{"compound": "amorphous form of In2O3", "system": "O atom (bonded to 3 In; 2.62 Å from the defect) at an O vacancy (charge +2; the missing O was bonded to 4 In; nearest metals In at 2.2 Å, In at 2.5 Å, In at 2.9 Å, In at 3.0 Å and In at 3.6 Å)", "method": "DFT (r2SCAN)", "remark": "such values missed their lab check; a learned potential made the glass", "quadrupole coupling C_Q of ¹⁷O [MHz]": 5.95, "field-gradient asymmetry η": 0.56}
{"compound": "gaseous SiF(NMe2)", "system": "name: (dimethylamido)fluorosilicon", "method": "binary-encounter-Bethe (BEB) theory on Hartree-Fock orbitals with an ωB97M-V threshold", "remark": "not checked against measurements", "total electron-impact ionization cross section at 10 eV [Å²]": 0.116, "total electron-impact ionization cross section at 12 eV [Å²]": 0.684, "total electron-impact ionization cross section at 15 eV [Å²]": 1.57, "total electron-impact ionization cross section at 20 eV [Å²]": 3.68, "total electron-impact ionization cross section at 30 eV [Å²]": 7.19, "total electron-impact ionization cross section at 50 eV [Å²]": 10.3}
{"compound": "SiGe (F-43m) with In on 3.7% of the Si sites (8.7×10²⁰ cm⁻³)", "system": "ordered alloy, periodic array of neutral dopants, at the undoped r2SCAN lattice, no spin-orbit coupling", "method": "TASK on r2SCAN geometries", "remark": "not checked against measurements", "energy of the conduction valley at L relative to the band edge (undoped host) [eV]": 0.541, "change on doping in the energy of the conduction valley at L relative to the band edge [eV]": 0.002}
{"compound": "Ir1 Si1", "space_group": "Pnma, orthorhombic", "system": "unsupported Ø 0.44 nm nanowire with [100] axial orientation, made, longitudinal transport at 300 K, one 6-atom Ir3Si3 unit per period", "method": "PBEsol on rescaled r2SCAN geometries", "remark": "not checked against measurements; partly reconstructed from the ideal cut; very sensitive to the Fermi level", "ballistic conductance [G₀]": 0.633, "ballistic conductance per cross-sectional area [×10¹⁵ S/m²]": 0.322, "ratio to the bulk's ballistic conductance per area": 1.61, "ratio to the bulk's conductivity (at the same constant relaxation time)": 1.37, "share of the ballistic conductance in the majority spin channel [%]": 51}
{"compound": "Cl→Rh substitution (Cl in place of Rh) at the Σ3 (112)[1-10] symmetric tilt GB in CsCl-structure RhAl", "system": "one solute per 0.87 nm² of boundary area", "method": "DFT-PBEsol", "remark": "not checked against measurements", "Rice-Wang change in the work of separation per solute atom (negative if embrittling) (solute at its most stable site on either fracture surface) [eV]": -4.36}
{"compound": "the gas-phase dissociative electron attachment e⁻ + SnCl2(NHMe2) → SnCl2⁻ + HNMe2", "method": "r2SCAN-D4//ωB97X-D3(BJ)", "remark": "not checked against measurements", "thermochemical threshold energy at 0 K [eV]": -0.48}
{"compound": "SiH2N(C(CH3)(NCH3))(CH3)* → SiHN(C(CH3)(NCH3))(CH3)* + H* on the Si-terminated NiSi2(111) surface", "method": "rev-vdW-DF2", "remark": "this method missed its lab check", "activation barrier from the adsorbed reactant [eV]": 0.52}
{"compound": "Mg1 O1", "system": "rhodium at the magnesium position", "method": "DD-RSH-CAM", "remark": "less sure for a partly filled d or f shell; the host's gap may be too wide", "transition level above valence band (+2/+1) [eV]": 1.71, "transition level below conduction band (+2/+1) [eV]": 6.82, "transition level above valence band (+1/0) [eV]": 4.80, "transition level below conduction band (+1/0) [eV]": 3.72, "transition level above valence band (0/-1) [eV]": 5.57, "transition level below conduction band (0/-1) [eV]": 2.96}
{"compound": "P at the Σ3 (112)[1-10] symmetric tilt grain boundary in bcc Mo", "system": "most stable site, one solute atom per 0.73 nm²", "method": "DFT (r2SCAN)", "shortest P-Mo distance from the solute [Å]": 2.58, "Bader charge of the P solute [e]": -1.05, "Voronoi volume of the P solute [Å³]": 15.3}
{"compound": "cyclo[CH(SiI)CHCHCHCH]* → Cp(ads) + SiI* on the Co/Si-terminated (100) surface of CoSi", "method": "harmonic transition-state theory on rev-vdW-DF2", "remark": "this method missed its lab check on barriers", "log10 of the forward rate constant in s⁻¹ (200 °C)": 5.1, "log10 of the forward rate constant in s⁻¹ (300 °C)": 6.8, "log10 of the forward rate constant in s⁻¹ (400 °C)": 7.9, "log10 of the backward rate constant in s⁻¹ (300 °C, per site at unit coverages)": 6.9}
{"compound": "InGaZnO4 quenched into the amorphous state at 270 K ps⁻¹", "system": "O atom (bonded to 2 In and 2 Zn; 3.63 Å from the defect) at an O vacancy (charge 0; the missing O was bonded to 2 In, 1 Ga and 1 Zn; nearest metals Ga at 1.5 Å, Zn at 2.2 Å, In at 2.3 Å, In at 2.8 Å and Ga at 3.3 Å)", "method": "DFT (r2SCAN)", "remark": "such values missed their lab check; a learned potential made the glass", "quadrupole coupling C_Q of ¹⁷O [MHz]": -3.16, "field-gradient asymmetry η": 0.19}
{"compound": "La-for-Al substitution in the TiN(001)/a-Al2O3/TiN(001) stack", "system": "4-fold O-coordinated site in a-Al2O3, 8.5 Å from the electrode's outermost plane at interface 1, 8.6×10¹³ cm⁻²", "method": "hybrid DFT (HSE06)", "remark": "one site in one model; includes another atom's leaving its site", "charge state at the electrode's Fermi level [e]": 0.00, "number of Bader electrons that the electrode gains from the defect": -0.02, "length of the La atom's shortest bond, to O [Å]": 2.27, "Bader charge of the La atom [e]": 2.21}